## YPd3Au4 in Immm, (100) surface, 5.9 Å film
DFT (PBEsol) results
electronic DOS in a window of about ±0.2 eV centered on the Fermi energy: 0.492 states/eV per atom

## IrNiSn4 in P4/mmm, (101) surface, 14.5 Å film
vdW-DF-C09 results
electronic DOS in a window of about ±0.2 eV centered on the Fermi energy: 0.341 states/eV per atom